First-principles data

ordered Mg$_{0.5}$Cd$_{0.5}$S in No. 166 by DFT-LDA → min. optical phonon freq. at Γ (imag. as negative) 63.32 1/cm
K$_{2}$YO$_{6}$I in No. 225, +3% equibiaxial strain in (001), other strain components zero by DFT (PBEsol) → min. optical phonon freq. at Γ (imag. as negative) 107.5 1/cm
CrMnAl in No. 107 by MACE-MPA-0 (machine-learned potential) → min. optical phonon freq. at Γ (imag. as negative) 193.7 1/cm
Ti$_{3}$NiPd$_{2}$Ge$_{3}$ in No. 38, +3% strain applied along the [100] axis by DFT (r2SCAN) → min. optical phonon freq. at Γ (imag. as negative) 82.86 1/cm
L1₂-ordered Pt$_{3}$Ag, +0.8% strain applied along the [001] axis by DFT (PBEsol) → min. optical phonon freq. at Γ (imag. as negative) 122.3 1/cm
tetragonal PbTiO3 in P4mm, +0.75% shear strain between [001] and [100] by DFT (PBEsol) → min. optical phonon freq. at Γ (imag. as negative) 93.62 1/cm, average ε$_{∞}$ 6.990, mean long-wavelength refractive index 2.644 [experiment: unstrained PbTiO3 (P4mm): electronic permittivity = 7 (300 K); unstrained PbTiO3 (tetragonal, P4mm): refractive index = 2.75 (at 589 nm)]
SrNiAuCd in No. 160 by hybrid DFT (HSE06) → min. optical phonon freq. at Γ (imag. as negative) 67.30 1/cm
Ba2SeH2 in P-3m1, at 4 GPa by r2SCAN+D4 → min. optical phonon freq. at Γ (imag. as negative) 79.67 1/cm, average ε$_{∞}$ 4.322, mean long-wavelength refractive index 2.079, birefringence n$_{∥}$ − n$_{⊥}$ relative to the optic axis -0.006
TaMo$_{4}$VC$_{3}$ in No. 156 by DFT (PBEsol) → min. optical phonon freq. at Γ (imag. as negative) 69.38 1/cm, phonon-induced electrical resistivity parallel to the basal plane at 300 K 13.07 μΩ·cm, ρ$_{c}$ (phonon-limited, 300 K) 21.61 μΩ·cm, electron-phonon mass enhancement parameter λ 0.308, conduction-electron mean free path at 300 K 8.245 nm
HfZrPtSe6 in P3m1, +1% biaxial strain in the (0001) plane, other dimensions held by rVV10 → min. optical phonon freq. at Γ (imag. as negative) 19.38 1/cm
AgCo2Al3 in P4/mmm by DFT (PBEsol) → min. optical phonon freq. at Γ (imag. as negative) 76.58 1/cm
ordered Cs$_{0.5}$Rb$_{0.5}$Te in No. 26 by DFT (PBEsol) → min. optical phonon freq. at Γ (imag. as negative) 21.27 1/cm
VPd in Pmma, -0.75% uniaxial strain along [100] by MACE-MPA-0 (machine-learned potential) → min. optical phonon freq. at Γ (imag. as negative) 66.16 1/cm
Mg$_{2}$AlBiO$_{6}$ in No. 146 by DFT (PBEsol) → min. optical phonon freq. at Γ (imag. as negative) 182.3 1/cm, average ε$_{∞}$ 4.491, mean long-wavelength refractive index 2.119, birefringence n$_{∥}$ − n$_{⊥}$ relative to the optic axis -0.173
Sr$_{2}$CuZn in No. 160, at the lattice parameters of Sr$_{2}$PtZn by DFT (r2SCAN) → min. optical phonon freq. at Γ (imag. as negative) 64.88 1/cm
ordered In$_{0.25}$Al$_{0.75}$Sb in No. 121, +2% equibiaxial strain in (100) by DFT (r2SCAN) → min. optical phonon freq. at Γ (imag. as negative) 61.29 1/cm